Calculated properties

PBEsol predicts that Ni2CoSi6 (space group Immm) (-1% uniaxial strain along [100]) has an electronic DOS in a window of about ±0.2 eV centered on the Fermi energy of 0.143 states/eV per atom. PBE gives Ti4HfN5 (space group I4/m) an electronic DOS in a window of about ±0.2 eV centered on the Fermi energy of 0.432 states/eV per atom. PBE gives NiTiSi4 (space group P4/mmm) an electronic DOS in a window of about ±0.2 eV centered on the Fermi energy of 0.354 states/eV per atom. PBEsol gives NiPt2Co2Fe5 (space group P4/mmm) (-2% uniaxial strain along [110]) an electronic DOS in a window of about ±0.2 eV centered on the Fermi energy of 0.812 states/eV per atom, a spin polarization near the Fermi level of -52.64 %, a largest single-site spin moment (m_max) of 2.725 μB, an E(ε) − E(0) of 2.878 meV/atom and a uniaxial stress σ (positive in tension) of -3.640 GPa. LDA predicts that ReMoS4 (space group P-6m2) (on the lattice of MoReSe4) has an electronic DOS in a window of about ±0.2 eV centered on the Fermi energy of 0.533 states/eV per atom. revTPSS predicts that In2SbBi (space group P4mm) (-2.4% biaxial strain in the (110) plane) (remark: doubtful) has an electronic DOS in a window of about ±0.2 eV centered on the Fermi energy of 0.367 states/eV per atom. r2SCAN+rVV10 predicts that Co2Ru2NbTa (space group Imm2) has an electronic DOS in a window of about ±0.2 eV centered on the Fermi energy of 1.304 states/eV per atom. PBEsol gives Ta3Ge5 (space group P4/mmm) an electronic DOS in a window of about ±0.2 eV centered on the Fermi energy of 0.790 states/eV per atom. optB86b-vdW predicts that ZrHfN2 (space group P4/mmm) has an electronic DOS in a window of about ±0.2 eV centered on the Fermi energy of 0.309 states/eV per atom and a mean Fermi speed of 10.09 10⁵ m/s. PBE predicts that Ni4PdCoFe2 (space group Pmmm) (-2.25% uniaxial strain along [010]) has an electronic DOS in a window of about ±0.2 eV centered on the Fermi energy of 0.706 states/eV per atom, a spin polarization near the Fermi level of -58.90 % and a largest single-site spin moment (m_max) of 2.848 μB. PBE gives Ru2NiSi6 (space group P-3m1) an electronic DOS in a window of about ±0.2 eV centered on the Fermi energy of 0.416 states/eV per atom. PBEsol predicts that CuNiCo (space group Imm2) (+1.2% shear strain between [010] and [100]) has an electronic DOS in a window of about ±0.2 eV centered on the Fermi energy of 1.185 states/eV per atom, a mean Fermi speed of 2.303 10⁵ m/s, a spin polarization near the Fermi level of -74.11 %, a largest single-site spin moment (m_max) of 1.645 μB, an E(ε) − E(0) of 0.628 meV/atom and a σ_shear of 1.577 GPa. r2SCAN gives MoSnSe3Te (space group P3m1) an electronic DOS in a window of about ±0.2 eV centered on the Fermi energy of 0.284 states/eV per atom. PBE gives manganese selenide (MnSe) (space group P63/mmc) (+2.4% biaxial strain in the (11-20) plane) (remark: not the ground state) an electronic DOS in a window of about ±0.2 eV centered on the Fermi energy of 0.691 states/eV per atom, a mean Fermi speed of 3.923 10⁵ m/s, a spin polarization near the Fermi level of 0.32 % and a largest single-site spin moment (m_max) of 3.768 μB. PBE predicts that NbZrC2 (space group R-3m) (on the lattice of TiNbC2) has an electronic DOS in a window of about ±0.2 eV centered on the Fermi energy of 0.279 states/eV per atom and a mean Fermi speed of 6.811 10⁵ m/s. PBE predicts that Al2PtCo (space group P4/mmm) (+2% biaxial strain in the (001) plane, other dimensions held) has an electronic DOS in a window of about ±0.2 eV centered on the Fermi energy of 0.329 states/eV per atom, a mean Fermi speed of 6.875 10⁵ m/s, a spin polarization near the Fermi level of 28.90 %, a largest single-site spin moment (m_max) of 0.797 μB and an average in-plane stress (tensile positive) of 6.849 GPa. vdW-DF-cx gives Zr2LiS4 (space group C2/m) (-3.6% biaxial strain in the (100) plane) an electronic DOS in a window of about ±0.2 eV centered on the Fermi energy of 0.288 states/eV per atom. PBEsol predicts that NiPtGeSi (space group Pmc21) has an electronic DOS in a window of about ±0.2 eV centered on the Fermi energy of 0.253 states/eV per atom. r2SCAN predicts that MoSi3C4 (space group P3m1) has an electronic DOS in a window of about ±0.2 eV centered on the Fermi energy of 0.214 states/eV per atom. LDA gives a sheet of Zr2S3Se (on the lattice of Mo2S3Se) an electronic DOS in a window of about ±0.2 eV centered on the Fermi energy of 0.389 states/eV per atom. rev-vdW-DF2 gives Mn2Ge2Se3Te (space group Pm) an electronic DOS in a window of about ±0.2 eV centered on the Fermi energy of 0.279 states/eV per atom, a spin polarization near the Fermi level of -15.90 % and a largest single-site spin moment (m_max) of 4.258 μB. rSCAN gives WLa2S6 (space group R-3) (at 1.5 GPa) (remark: doubtful) an electronic DOS in a window of about ±0.2 eV centered on the Fermi energy of 0.116 states/eV per atom. r2SCAN gives SbVP2Br2 (space group P-6m2) an electronic DOS in a window of about ±0.2 eV centered on the Fermi energy of 0.491 states/eV per atom. PBEsol predicts that Nb2SeS (space group P-6m2) has an electronic DOS in a window of about ±0.2 eV centered on the Fermi energy of 0.710 states/eV per atom and a mean Fermi speed of 4.634 10⁵ m/s. PBEsol gives niobium digermanide (NbGe2) (space group I4/mmm) (at 3 GPa) an electronic DOS in a window of about ±0.2 eV centered on the Fermi energy of 0.301 states/eV per atom and a mean Fermi speed of 7.012 10⁵ m/s. PBE predicts that Bi2MnCrYb (space group P3m1) (remark: 4f moments left out) has an electronic DOS in a window of about ±0.2 eV centered on the Fermi energy of 0.489 states/eV per atom, a spin polarization near the Fermi level of -52.64 % and a largest single-site spin moment (m_max) of 3.874 μB. PBEsol gives AgMo (space group Cmmm) (-1.2% biaxial strain in the (010) plane) an electronic DOS in a window of about ±0.2 eV centered on the Fermi energy of 0.701 states/eV per atom, a mean Fermi speed of 5.674 10⁵ m/s, an E(ε) − E(0) of 2.185 meV/atom and an average in-plane stress (tensile positive) of -1.873 GPa. LAK predicts that Ni2RuSi6 (space group Immm) has an electronic DOS in a window of about ±0.2 eV centered on the Fermi energy of 0.210 states/eV per atom. PBEsol gives Sn2NiCuAg4 (space group Pm) an electronic DOS in a window of about ±0.2 eV centered on the Fermi energy of 0.362 states/eV per atom. PBE predicts that CrCs2S2 (space group Ibam) has an electronic DOS in a window of about ±0.2 eV centered on the Fermi energy of 0.478 states/eV per atom, a spin polarization near the Fermi level of 100 % and a largest single-site spin moment (m_max) of 3.991 μB. vdW-DF-cx gives CuPt (space group I41/amd) (on the lattice of NiCu) an electronic DOS in a window of about ±0.2 eV centered on the Fermi energy of 0.643 states/eV per atom and a mean Fermi speed of 3.462 10⁵ m/s. LDA (VWN) predicts that CoMo2 (space group Fm-3m) (at 6 GPa) has an electronic DOS in a window of about ±0.2 eV centered on the Fermi energy of 1.201 states/eV per atom and a mean Fermi speed of 3.549 10⁵ m/s.